Computed values

According to rVV10, the point defect In_Ge (8-fold site) in Sr₅Ge₃ in I4/mcm, No. 140 (site fraction 1/12) has a density of states within about 0.4 eV of the Fermi level of 0.654 states/eV per atom.